DFT results

We ran r2SCAN-D4//ωB97X-D3(BJ) on gaseous NH2I (name: iodoamine) (remark: not checked against measurements) and found that its adiabatic ionisation potential (AIP) is 8.79 eV, its electron affinity (vertical) is 0.21 eV, its adiabatic electron affinity EA_ad (anion fragments into a weakly bound complex) is 1.65 eV and its VDE of the anionic complex of weakly interacting fragments is 3.33 eV. When a substrate-free ZrO<sub>2</sub> film with a thickness of 3 cation layers, cut parallel to the (111) plane of the polar Pca21 crystal (polarization along c, 1 OH⁻ adsorbed on the positive surface and 1 H⁺ on the negative surface per 46 Å² cell) is calculated with r2SCAN+rVV10 (remark: not checked against measurements), the average nearest-neighbour bond length in cation plane 1 starting from the polarisation's positive face is 2.150 Å, the average nearest-neighbour bond length in cation plane 2 starting from the polarisation's positive face is 2.147 Å and the average nearest-neighbour bond length in cation plane 3 starting from the polarisation's positive face is 2.126 Å. We ran RPBE on the Zn<sub>W</sub>–V<sub>W</sub> center in tungsten (in the energetically most favorable arrangement on its migration route) (remark: the same calculation in PBEsol missed its lab check) and found that its minimum principal component of the elastic dipole tensor (positive = expansive) is -14.5 eV, its second-largest principal component of the elastic dipole tensor (positive if the defect expands the lattice) is -10.9 eV and its maximum eigenvalue of the elastic dipole tensor P<sub>ij</sub> (positive = expansive) is -10.9 eV. We ran RPBE//rev-vdW-DF2 on the reaction Rh(CH2CHCH2)3(g) → Rh(s) + 21/4 C(s) + 15/4 CH4(g) (remark: this method missed its lab check, putting depositions too far uphill) and found that its reaction energy (electronic) is -4.77 eV, its ΔG<sub>rxn</sub> (200 °C, each gas at 1 bar) is -6.46 eV, its ΔG<sub>rxn</sub> (300 °C, each gas at 1 bar) is -6.78 eV and its ΔG<sub>rxn</sub> (400 °C, each gas at 1 bar) is -7.08 eV.